Simulation summary

a-HfO2 with OH coverage of 6.7 nm⁻², surface Hf atom (bonded to 6 O, and to P of the adsorbate; 3.3 Å below the adsorbate-free surface's top heavy atom) beside intact adsorbed PH3, surface concentration Γ = 0.84 nm⁻²
functional: r2SCAN ΔSCF on r2SCAN+rVV10 geometries
remark: its lab check passed, but had no case like this; one small patch, and a learned potential made the glass; its calibration, in a metal, may not carry over; less sure for a transition metal in a compound
Hf 4f7/2 BE (vs. E_vac of the adsorbate-free surface, one-point calibration to experiment): 20.75 eV